At the B2GP-PLYP-D3(BJ)//ωB97X-D3(BJ) level, the gas-phase ion-pair formation e⁻ + SnCl3(NHtBu) → SnCl2(NHtBu)⁺ + Cl⁻ + e⁻ (remark: not checked against measurements) shows a thermochemical reaction threshold ΔE(0 K) of 7.65 eV.

According to B2GP-PLYP-D3(BJ)//ωB97X-D3(BJ), the C2H4⁺ + AuCl + 2e⁻ fragmentation channel of gas-phase AuCl(C2H4) under electron impact (remark: not checked against measurements) has a thermochemical reaction threshold ΔE(0 K) of 12.46 eV.

According to PBE0-D3(BJ)//ωB97X-D3(BJ), the gas-phase ion-pair formation e⁻ + SH(OiPr) → S(OiPr)⁺ + H⁻ + e⁻ (remark: not checked against measurements) has a thermochemical reaction threshold ΔE(0 K) of 10.89 eV.

According to ωB97M-V//ωB97X-D3(BJ), the gas-phase dissociative electron attachment e⁻ + GaMe2(SiMe3) → GaMe2 + SiMe3⁻ (remark: not checked against measurements) has a thermochemical reaction threshold ΔE(0 K) of 2.05 eV.

At the PBE0-D3(BJ)//ωB97X-D3(BJ) level, the gas-phase dissociative electron attachment e⁻ + IrCp(NH3) → Ir(NH3) + Cp⁻ (remark: not checked against measurements) shows a thermochemical reaction threshold ΔE(0 K) of 1.84 eV.

At the B2GP-PLYP-D3(BJ)//ωB97X-D3(BJ) level, the gas-phase dissociative electron attachment e⁻ + Hguan → (CH3)2NC(NH)NCH(CH3)2 + iPr⁻ (parent molecule: N,N'-diisopropyl-N'',N''-dimethylguanidine) (remark: not checked against measurements) shows a thermochemical reaction threshold ΔE(0 K) of 3.67 eV.

At the PBE0-D3(BJ)//ωB97X-D3(BJ) level, the gas-phase dissociative electron attachment e⁻ + ZnH(iPr) → ZnH⁻ + iPr (remark: not checked against measurements) shows a thermochemical reaction threshold ΔE(0 K) of 1.72 eV.

At the PBE0-D3(BJ)//ωB97X-D3(BJ) level, the electron-induced loss of a singly charged hydrogen cation from gas-phase InH3(PH3) leaving neutral InH2(PH3) and 2 free electrons (remark: not checked against measurements) shows a thermochemical reaction threshold ΔE(0 K) of 16.60 eV.